HfO2(-111) (monoclinic, hydroxylated, 2.3 terminal OH nm⁻² + 2.3 bridging OH nm⁻²), surface Hf atom (bonded to 6 O, and to F of the adsorbate; 1.5 Å below the adsorbate-free surface's top heavy atom) beside reacted SiMe3F (split into C3H9Si (on O) and F (on Hf)), adsorbed at a surface density of 0.76 × 10¹⁴ per cm² / r2SCAN+rVV10 (remark: other products may be lower) / d_min(Hf–O) 2.06 Å / length of the longest hafnium–oxygen bond 2.26 Å / bond length between surface Hf and adsorbate F 2.01 Å